First-principles data

Mn6GaGe [P4/mmm] (-2% biaxial strain in the (100) plane) was studied in HSEsol (remark: doubtful), where its strain energy equals 5.549 meV atom⁻¹ and its average in-plane stress (tensile positive) equals -3.065 GPa.

Ba1 Se3 Ti1 [P3m1, No. 156] (+1.5% shear strain between [0001] and [11-20]) was studied in GGA-PBEsol, where its strain energy equals 0.524 meV atom⁻¹ and its stress in shear equals 0.429 GPa.

Al3 Mo2 [I4/mmm, No. 139] (+2.4% biaxial strain in the (001) plane) was studied in PET-MAD-S 1.6 (machine-learned potential), where its strain energy equals 15.20 meV atom⁻¹ and its average in-plane stress (tensile positive) equals 6.554 GPa.

L12 TiCo3 (+0.8% uniaxial strain along [111]) was studied in EAM (force field), where its strain energy equals 0.568 meV atom⁻¹ and its tension-positive uniaxial stress equals 1.804 GPa.

B1 Co2 [I4/mcm, No. 140] (+2.4% biaxial strain in the (001) plane, other dimensions held) was studied in LDA, where its strain energy equals 21.82 meV atom⁻¹ and its average in-plane stress (tensile positive) equals 16.40 GPa.

Within PET-OMAD-S+D3(BJ) (machine-learned potential), Cd1 S2 Zn1 [P3m1, No. 156] (-1% biaxial strain in the (0001) plane) is found to have a strain energy of 1.502 meV atom⁻¹ and an average in-plane stress (tensile positive) of -1.156 GPa.

Within EAM (force field), Mo2WPt6Cu3 [Cmmm] (+2% biaxial strain in the (001) plane, other dimensions held) is found to have a strain energy of 14.26 meV atom⁻¹ and an average in-plane stress (tensile positive) of 7.456 GPa.

Within PET-OMAD-S (machine-learned potential), cubic CdSe [F-43m, No. 216] (+2.4% biaxial strain in the (110) plane, other dimensions held) is found to have a strain energy of 11.16 meV atom⁻¹ and an average in-plane stress (tensile positive) of 2.513 GPa.

Within PET-OMat-S (machine-learned potential), Mn3Ni5 [Cmmm] (-1% uniaxial strain along [010]) is found to have a strain energy of 0.471 meV atom⁻¹ and a tension-positive uniaxial stress of -1.218 GPa.

Within GGA-PBEsol, BaSrZr2O6 [Imm2] (-2% uniaxial strain along [100]) is found to have a strain energy of 4.225 meV atom⁻¹ and a tension-positive uniaxial stress of -4.580 GPa.

Within PET-MAD-S 1.6 (machine-learned potential), Ag1 Se2 Y1 [C2/m, No. 12] (-3% biaxial strain in the (100) plane) is found to have a strain energy of 13.21 meV atom⁻¹ and an average in-plane stress (tensile positive) of -2.753 GPa.

Co1 Fe3 Ni4 [P4/mmm, No. 123] (+4.5% shear strain between [100] and [001]) was studied in EAM (force field), where its strain energy equals 7.536 meV atom⁻¹ and its stress in shear equals 4.761 GPa.

Within SevenNet-l3i5 (machine-learned potential), In1 Nb2 Pd1 V2 [Cmm2, No. 35] (-2.4% uniaxial strain along [010]) (remark: doubtful: it relaxed to a cell whose proportions differ from the given one's by over 8%) is found to have a strain energy of 2.861 meV atom⁻¹ and a tension-positive uniaxial stress of -2.252 GPa.

Within GGA-PBEsol, Hg4 Mg2 S1 Se5 [P3m1, No. 156] (-3% biaxial strain in the (0001) plane, other dimensions held) is found to have a strain energy of 19.17 meV atom⁻¹ and an average in-plane stress (tensile positive) of -3.913 GPa.

Hg4STe3 [P-43m] (+1.5% biaxial strain in the (001) plane) was studied in GAM, where its strain energy equals 1.286 meV atom⁻¹ and its average in-plane stress (tensile positive) equals 0.444 GPa.

Within r²SCAN, Hg3 S6 Se2 Zn5 [P3m1, No. 156] (-1.6% biaxial strain in the (0001) plane) is found to have a strain energy of 4.176 meV atom⁻¹ and an average in-plane stress (tensile positive) of -1.809 GPa.

Within GGA-PBEsol, Ba1 Ca5 O6 [C2/m, No. 12] (+1.5% biaxial strain in the (001) plane) is found to have a strain energy of 3.919 meV atom⁻¹ and an average in-plane stress (tensile positive) of 3.002 GPa.

Within MEAM (force field), fcc Fe (-1% uniaxial strain along [110]) is found to have a strain energy of -12.47 meV atom⁻¹ and a tension-positive uniaxial stress of 3.670 GPa.

MoRh6Ga [P4/mmm] (+2.4% uniaxial strain along [100]) was studied in r²SCAN (remark: doubtful), where its strain energy equals 8.689 meV atom⁻¹.

Within MEAM (force field), MnFe14Co [Cmmm] (+1% uniaxial strain along [100], other dimensions held) is found to have a strain energy of 0.856 meV atom⁻¹ and a tension-positive uniaxial stress of 2.301 GPa.

Hg3 S1 Se2 [P3m1, No. 156] (+2% uniaxial strain along [0001], other dimensions held) was studied in Stillinger-Weber (force field), where its strain energy equals 2.971 meV atom⁻¹ and its tension-positive uniaxial stress equals 1.743 GPa.

Ti3Cu4 [I4/mmm] (+1.5% uniaxial strain along [110]) was studied in EAM (force field), where its strain energy equals 0.968 meV atom⁻¹ and its tension-positive uniaxial stress equals 1.490 GPa.

chalcopyrite CdGeP2 [I-42d, No. 122] (+2.4% biaxial strain in the (110) plane) was studied in PET-OMAD-S (machine-learned potential), where its strain energy equals 10.49 meV atom⁻¹ and its average in-plane stress (tensile positive) equals 3.103 GPa.

Ge5 Si1 Sn6 [P3m1, No. 156] (-2.4% biaxial strain in the (0001) plane, other dimensions held) was studied in GGA-PBEsol (remark: doubtful), where its strain energy equals 12.98 meV atom⁻¹.